DFT results

α-Ga2O3 (R-3c) doped with In on 6.25% of the Ga sites (2.6×10²¹ cm⁻³), periodic array of neutral dopants, at the undoped r2SCAN lattice, site symmetry 3 | DFT (r2SCAN) (remark: not checked against measurements) | ⟨dNN⟩ around In: 2.121 angstrom | shortest In nearest-neighbor distance: 2.046 angstrom | d_max(In–NN): 2.197 angstrom | In offset from the regular lattice position: 0.08 angstrom | avg. NN bond length of the replaced host atom (undoped): 1.999 angstrom